First-principles data

## GeHfO8SiSn (Imm2, No. 44)
WC results
hole conductivity effective mass (directional harmonic mean): 1.529 m₀

## CMg2Na4S2 (P4/mmm, No. 123)
DFT-PBEsol results
average DOS within approximately ±0.2 eV of the Fermi level: 0.391 states/eV per atom

## Al6AsSb5 (Cm, No. 8)
PBE+D3 results
conduction-band effective mass: 0.12 m₀

## Cl2Mg4NSb (I-4m2, No. 119)
DFT-PBEsol results
atomic volume: 19.4 Å³/atom